Computed values

Crystal	System	Functional	Remark	Molecular adsorption energy (negative if bound) [eV]
amorphous SiO₂ surface with an OH density of 4.1 nm⁻²	AlCl3 adsorbed on a full inhibitor layer of (dimethylamino)trimethylsilane (bound by SiMe3(NMe2) + H* → SiC3H9* + C2H7N; 2.8 per nm²), supercell area of 1.45 nm²	optB88-vdW//r²SCAN+rVV10	not checked against measurements; one patch of a glass that a learned potential made; the slab has a lower form	-0.89
amorphous Si3N4 with 4.3 NH2 and 4.3 NH per nm², carrying the product of N-H* + Ru(EtCp)(dmpd) → N-Ru(EtCp)* + Hdmpd	H2 adsorbed, supercell area of 1.16 nm²	rev-vdW-DF2//r²SCAN+rVV10	not checked against measurements; includes a rearrangement of the surface; one patch of a glass that a learned potential made; the precursor's own reaction is doubtful; the reference surface relaxed to a lower form; the slab has a lower form	-0.22
bare tungsten(110)	(cyclopentadienyl)tris(dimethylamido)hafnium adsorbed on a full inhibitor layer of methanethiol (bound by MeSH → CH3S* + ½ H2; 8.1 per nm²), less one molecule per cell,, supercell area of 1.48 nm²	rev-vdW-DF2//r²SCAN+rVV10	not checked against measurements; its electronic state is in doubt; the reference layer relaxed to a lower form	-0.61
bare Cu(111)	HfCl4 adsorbed on a full inhibitor layer of ethanol (bound by EtOH → C2H5O* + ½ H2; 4.7 per nm²), 1.48 nm² cell	optB88-vdW//r²SCAN+rVV10	not checked against measurements	-0.48